DFT-PBEsol run on α-cristobalite SiO2(101) slab bearing 4.9 single silanols (≡Si-OH) per square nanometer of surface, band of the umbrella of SiH3 bonded to O (mixed with the Si-O stretch of O bonded to Hf and Si; one mode per cell) at the reacting site after the step Hf-O-H* + SiH3(NiPr2) → Hf-O-SiH3* + HNiPr2 (earlier: HfCl4 binds at O-H and loses Cl as HCl, then H2O replaces the grafted group's Cl with OH, releasing HCl (three times)), A_cell = 1.6 nm² (remark: not checked against measurements; the product may have lower forms; rough, from few k-points) finished: infrared intensity (per cell, summed over both in-plane directions) = 170 km/mol